Simulation summary

Formula, Case, Theory, Remark, Result
interstitial B beneath the TiN(100) surface, "B coverage of 1.4 atoms/nm², most favorable site at most 2.15 Å beneath the surface", rev-vdW-DF2, -, height of B above the clean surface's top atoms -0.69 Å; distance from B to the nearest N 1.53 Å; distance from B to the nearest Ti 2.05 Å; Bader charge of B 1.62 e
boron interstitial in the subsurface region of NiSi₂(111) (Si-terminated), "B coverage of 2.0 atoms/nm², most favorable site at most 2.58 Å beneath the surface", rev-vdW-DF2, "a host atom moved far off its site; metastable, as a structure with a displaced host atom lies lower", height of B above the clean surface's top atoms -1.23 Å; distance from B to the nearest Ni 1.91 Å; distance from B to the nearest Si 1.99 Å; Bader charge of B -1.32 e
B in a subsurface interstitial site below the Si-terminated (101̄1) face of MoSi₂ in its hexagonal form, "B coverage of 1.4 atoms/nm², most favorable site at most 2.15 Å beneath the surface", rev-vdW-DF2, -, height of B above the clean surface's top atoms -1.09 Å; distance from B to the nearest Si 1.97 Å; Bader charge of B -1.68 e